| Formula | Case | Functional | Remark | Result |
|---|---|---|---|---|
| gas-phase dissociation Ir(OMe)⁻ → Ir⁻ + OCH3 | - | ωB97M-V//ωB97X-D3(BJ) | not checked against measurements; a ground state's spin is unsure | dissociation energy at 0 K 2.68 eV |
| an isolated pair of neutral Ne and Tl atoms | lowest electronic state found, relative to the separate atoms | scalar-relativistic LDA | not checked against measurements | interaction energy (0.6 Å apart) 693.6 eV; interaction energy (0.7 Å apart) 407.8 eV; interaction energy (0.8 Å apart) 250.8 eV |